{"formula": "bare Ru(0001) vs. a-SiO2 (4.1 OH/nm²)", "case": "initial uptake of tricarbonyl(1,3-cyclohexadiene)ruthenium with no inhibitor, p_precursor = 10 Pa", "xc": "transition-state theory on rev-vdW-DF2//r2SCAN+rVV10 (no better than guessing on published processes)", "remark": "this method missed its lab check on sticking probabilities; first steps on ideal surfaces, not a film's selectivity; one patch of a glass that a learned potential made; the limits are for a further step that takes 1 s or no time; the slab has a lower form; this approach missed its lab check on selectivity; uptake on Ru(0001) may be too high; uptake on SiO2 may be too low", "lower bound on log10(r_uptake on Ru(0001) / r_uptake on SiO2) at 150 °C": 5.1, "lower bound on log10(r_uptake on Ru(0001) / r_uptake on SiO2) at 250 °C": 5.2, "lower bound on log10(r_uptake on Ru(0001) / r_uptake on SiO2) at 350 °C": 5.3, "log10(uptake rate on Ru(0001) / uptake rate on SiO2) at 150 °C, upper limit": 14.5, "log10(uptake rate on Ru(0001) / uptake rate on SiO2) at 250 °C, upper limit": 14.6, "log10(uptake rate on Ru(0001) / uptake rate on SiO2) at 350 °C, upper limit": 12.9}